We ran rMS-RPBEl on a cubic LiZrRhPb(110) slab (F-43m) (13.7 Å thick layer) and found that its WF is 3.0 eV.

When Ti substituting for Ge in rhombohedral GeAs$_2$Te$_4$ (R-3m) (site fraction 1/4) is calculated with LDA+SOC (remark: doubtful: the moment doesn't fit the electron count, so bands are partly filled on this k-mesh), the computed max. energy gap near E$_F$ is 0.282 eV and the computed occupied-unoccupied gap is 0.000 eV.